{"compound": "AgTlSnClF5", "space_group": "P1", "method": "LDA", "remark": "doubtful: it includes the strain energy of another functional's geometry", "mixing enthalpy with respect to P312 AgTlSnF6 and P312 AgTlSnCl6 [meV atom⁻¹]": -16.41}
{"compound": "AgTlSnCl5F", "space_group": "P1", "method": "LAK", "remark": "doubtful: it includes the strain energy of another functional's geometry", "mixing enthalpy with respect to P312 AgTlSnF6 and P312 AgTlSnCl6 [meV atom⁻¹]": -19.38}